DFT results

We ran r2SCAN on triclinic Co2Ni5Pt3Cu6 intermetallic (space group P1, triclinic) (remark: doubtful) and found that its ΔH_mix relative to CoNi4Cu3 (Cm) and CoPt4Cu3 (Cm) is -23.02 meV/atom.